Calculated properties

a mean-field microkinetic model on RPBE//rev-vdW-DF2 (worse than guessing on published processes) predicts that thermal ALD of W on W(110) from WH2Cp2, then HI, then H2 (doses: 10 Pa for 2 s then 100 Pa for 10 s then 100 Pa for 10 s, with 5 s purges) (remark: this model missed its lab check; the precursor already loosens a ligand as it lands; the model has no sink for the precursor's carbon, so any that stays limits growth; no growth of W, with solid C favoured; that may be false, as this functional puts deposition too far uphill) has a net W deposition per ALD cycle at 100 °C of 0.00 atoms/nm², a net W deposition per ALD cycle at 200 °C of 0.00 atoms/nm², a net W deposition per ALD cycle at 300 °C of 0.00 atoms/nm² and a net W deposition per ALD cycle at 400 °C of 0.0056 atoms/nm².